Simulation summary

We ran r2SCAN+U on Ti4FeMgO10 (Amm2) and found that its mean-field ordering temperature is 51 K and its Curie-Weiss temperature θ_CW is -42 K. When InCoYLa2 (P4/mmm) is calculated with DFT-r2SCAN, the average QTAIM atomic volume of La is 26.3 Å3, the average QTAIM atomic volume of Y is 20.1 Å3, the average QTAIM atomic volume of Co is 21.6 Å3 and the average QTAIM atomic volume of In is 49.4 Å3. When C16H13N3O5 (P21) is calculated with r2SCAN+rVV10 shifted to the HSE06 gap, the refractive index at 589 nm nearly parallel to a* is 1.69, the real part of the refractive index for E ∥ b at 589 nm is 1.97 and the n(589 nm) at 3° from c is 2.05. We ran DFT-r2SCAN on recoil-free γ-ray resonance absorption by iridium-193 in Zn3Ir4Zr2 (C2/m) and found that its average isomer shift relative to Ir metal is 0.31 mm/s. When Mn2Te3 (P21/m) is calculated with DFT-r2SCAN, the g(E_F) is 0.42 per eV per atom. When Li2Mn3F8 (P-1) is calculated with r2SCAN+U, the volume per atom is 12 A^3/atom. When ScY2K3O6 (C2/m) is calculated with DFT-r2SCAN, the principal EFG component V_zz at the Y site is 9.46 ×10²¹ V/m², the asymmetry parameter η of the Y EFG tensor is 0.01, the principal EFG component V_zz at the Sc site is 2.32 ×10²¹ V/m², the asymmetry parameter η of the Sc EFG tensor is 0.03, the Sc quadrupolar coupling magnitude is 12.3 MHz and the maximum scandium nuclear quadrupole resonance (NQR) frequency is 2.64 MHz. We ran r2SCAN+rVV10 on Tc2MgO8 (P-3m1) and found that its average net Bader charge per Mg atom is 1.79 e, its average net Bader charge per Tc atom is 2.66 e and its average net Bader charge per O atom is -0.89 e. We ran DFT-r2SCAN on Sc5Ru4Pt (P4/mmm) and found that its ρλ along the worst axis is 11.6 ×10⁻¹⁶ Ω m². We ran DFT-r2SCAN on KSrBP2O8 (Cc) and found that its density-of-states mass of conduction electrons is 0.54 m_e, its effective density of states at the conduction band edge at room temperature is 1e+19 per cm³, its energy separation to the next conduction band is 1.59 eV, its hole eff. mass is 23 m_e, its hole density-of-states effective mass is 17 m_e and its valence band effective density of states N_v at room temperature is 1.7e+21 per cm³. We ran r2SCAN+U on UTlCsBr6 (P-31c) and found that its average net Bader charge per Cs atom is 0.89 e, its average net Bader charge per Tl atom is 0.72 e, its average net Bader charge per U atom is 2.27 e and its average net Bader charge per Br atom is -0.65 e. When Ba3PdIn2 (C2/c) is calculated with DFT-r2SCAN, the distance between the nearest palladium and indium atoms is 2.77 Å and the distance between the nearest barium and palladium atoms is 3.22 Å. We ran DFT-r2SCAN on OsNd2O5 (I4/m) and found that its non-4f contribution to the total magnetic moment is 0.00 μB per formula unit. When C12H21F2NO3S (P21) is calculated with r2SCAN+rVV10, the density-of-states mass of conduction electrons is 9.6 m_e, the effective density of states at the conduction band edge at room temperature is 7.4e+20 per cm³, the energy separation to the next conduction band is 0.00 eV, the hole eff. mass is 35 m_e, the hole density-of-states effective mass is 17 m_e and the valence band effective density of states N_v at room temperature is 1.7e+21 per cm³. We ran r2SCAN+U shifted to the HSE06 gap on Fe3Li5O2F10 (P1) and found that its refractive index for 589 nm light polarised at an angle of 32° to the b-axis is 1.61, its n(589 nm) at 11° from c is 1.62 and its refractive index n at 13° from [100] (λ = 589 nm) is 1.75. We ran DFT-r2SCAN on ordered MgTa0.25Nb0.75N2 (R-3m) and found that its principal EFG component V_zz at the Ta site is -8.37 ×10²¹ V/m², its asymmetry parameter η of the Ta EFG tensor is 0.00, its Ta quadrupolar coupling magnitude is 642 MHz, its maximum tantalum nuclear quadrupole resonance (NQR) frequency is 138 MHz, its principal EFG component V_zz at the Nb site is -3.44 ×10²¹ V/m² and its asymmetry parameter η of the Nb EFG tensor is 0.00. When PrNa3I6 (C2) is calculated with r2SCAN+rVV10, the volume per atom is 39 A^3/atom. We ran DFT-r2SCAN on SmLiGe2 (Pnma) and found that its elastic modulus c44 is 54.1 GPa, its elastic modulus c55 is 40.1 GPa and its elastic modulus c66 is 62.8 GPa. When PtTi6N4 (Cmcm) is calculated with DFT-r2SCAN, the ρλ along the worst axis is 35.6 ×10⁻¹⁶ Ω m². When Zr2GeC MAX phase is calculated with DFT-r2SCAN, the N_4d(E_F) of Zr in states/(eV·Zr atom) is 0.58, the N_4s(E_F) of Ge in states/(eV·Ge atom) is 0.012, the N_4p(E_F) of Ge in states/(eV·Ge atom) is 0.27 and the N_2p(E_F) of C in states/(eV·C atom) is 0.053. We ran r2SCAN+rVV10 on Bi4Ca2Ba3 (C2/m) and found that its solar absorptivity of the opaque material is 65 %, its fraction of daylight transmitted by a 10-nm-thick film is 31 %, its width of the photon-energy range with hyperbolic dispersion is 0.07 eV and its average interband ε₂ between 800 and 2500 nm is 2.0. We ran r2SCAN+rVV10 on C17H11NO (Pc) and found that its E_f is 0.0 eV per atom. We ran r2SCAN shifted to the HSE06 gap on CdRb2P2O6 (R-3m) and found that its direct optical absorption onset E_onset at 1 μm⁻¹ is 5.25 eV, its theoretical absorption threshold measured from the band-gap energy is 0.23 eV, its direct optical absorption onset E_onset at 10 μm⁻¹ is 6.04 eV, its direct contribution to the absorption coefficient at 589 nm is 0.00 per μm and its ideal solar cell efficiency η (thickness L = 0.5 μm, direct absorption) is 0.0 %. When Al8Zn2Ni3 (Cmmm) is calculated with DFT-r2SCAN, the elastic modulus c44 is 85.1 GPa, the elastic modulus c55 is 53.0 GPa and the elastic modulus c66 is 82.6 GPa. We ran DFT-r2SCAN on Ga3Ru4Mn (I4/mmm) and found that its Ru quadrupolar coupling magnitude is 18.2 MHz and its maximum ruthenium nuclear quadrupole resonance (NQR) frequency is 5.33 MHz. We ran DFT-r2SCAN on GaNaGe2O6 clinopyroxene and found that its energy above the convex hull is 0.0 meV/atom, its E_coh is 4.82 eV per atom and its mass per unit volume is 4.87 g cm⁻³. When RhNiCaP2 (I4/mmm) is calculated with DFT-r2SCAN, the g(E_F) is 0.25 per eV per atom. When PtFe7N2 (Fm-3m) is calculated with DFT-r2SCAN (remark: metallic, and in good metals electrons carry most of the heat), the Pugh ratio (K/G) is 2.54, the longitudinal acoustic velocity is 5.91 km/s, the v_t is 3.00 km/s, the mean acoustic wave velocity is 3.37 km/s, the Debye temp. is 449 K and the minimum lattice thermal conductivity κ_min is 1.3 W/m-K. When AuHfGe2 (P4/nmm) is calculated with DFT-r2SCAN, the ρλ along the worst axis is 16.6 ×10⁻¹⁶ Ω m². When Sr2CrSbO6 (I4/m) is calculated with r2SCAN+U, the Cr-site μ_spin magnitude (incl. SOC) is 2.43 μB. When AlGa2Ag3Se6 (I-4) is calculated with DFT-r2SCAN, the m_h* (ab plane) is 1.1 m_e and the effective mass of holes in the c direction is 0.50 m_e. When C8H15ClN2O (P-1) is calculated with r2SCAN+rVV10, the m_e* (4° from [111]) is 4.2 m_e, the m_e* (17° from [10−1]) is 5.7 m_e and the m_e* (15° from [1−10]) is 17 m_e.